Simulation summary

A C atom (in C5H5Mg; bonded to H, 2 C and Mg; one of 5 alike) of the adsorbed product of the step Ge-H* + MgCp2 → Ge-Mg(C5H5)* + CpH on Ge(100)-(2×1) with the dangling bond of every dimer atom saturated by one H (θ = 0.78 nm⁻²) was studied in HSE06 ΔSCF on r2SCAN+rVV10 geometries (remark: its lab check passed, but had no case like this; the product may have lower forms), where its C 1s BE (vs. E_vac of the adsorbate-free surface, one-point calibration to experiment) equals 289.54 eV. Within HSE06 ΔSCF on r2SCAN+rVV10 geometries, a C atom (in a molecule with no bond to the surface; bonded to 3 H and S) of intact adsorbed MeSO3H on amorphous HfO2 with 6.7 OH per nm² (coverage 0.84 per nm²) (remark: its lab check passed, but had no case like this; one small patch, and a learned potential made the glass; at best metastable, as a reacted form is lower) is found to have a C 1s BE (vs. E_vac of the adsorbate-free surface, one-point calibration to experiment) of 290.41 eV. A C atom (in a molecule with no bond to the surface; bonded to 2 H, C and Ru; one of 2 alike) of intact adsorbed tricarbonyl(2,3-dimethylbutadiene)ruthenium on hydroxylated α-Al₂O₃ (0001) facet with bridge-bonded OH at a surface concentration of 15.3/nm² (θ = 0.73 nm⁻²) was studied in r2SCAN ΔSCF on r2SCAN+rVV10 geometries (remark: its lab check passed, but had no case like this), where its C 1s BE (vs. E_vac of the adsorbate-free surface, one-point calibration to experiment) equals 288.50 eV. Within r2SCAN ΔSCF on r2SCAN+rVV10 geometries, a C atom (bonded to 3 H and Al; C-Al 1.96 Å) of intact adsorbed AlMe2Cl on hydroxylated α-quartz SiO₂(10-10) with 7.6 vicinal silanol groups per nm² (θ = 0.76 nm⁻²) (remark: its lab check passed, but had no case like this) is found to have a C 1s BE (vs. E_vac of the adsorbate-free surface, one-point calibration to experiment) of 288.94 eV.